{"formula": "Sc6OsTe2", "sg": "P-62m, No. 189", "xc": "r²SCAN", "crystallographic density Dx [g/cc]": 5.94, "E_compound − E_competing phases [meV atom⁻¹]": -12, "atomization energy per atom [eV atom⁻¹]": 4.88, "Fermi-level density of states [per eV per atom]": 0.85}